Computed values

Rh4Ru(10-11) slab [R-3m, No. 166], slab thickness = 9.2 Å
functional: r2SCAN
surface energy: 2.7 J/m^2